DFT results

formula; space group; case; theory; result
MnBi2Se2Te2; R-3m; neutral vacant Se site, supercell of 28 atoms; PBE+D3(BJ); calculated HOMO-LUMO gap 0.047 eV
ordered Sc0.8Al0.2N; Immm; -; r²SCAN; mean atomic volume 11 Å^3/atom
2H-AlP (10-10) surface; -; 6.7 Å thick film; HSE06; electron affinity 3.7 eV
GeSiO4; Pmn21; (100) surface, 8.4 Å film; PBE+D3(BJ); VBM depth below vacuum 6.9 eV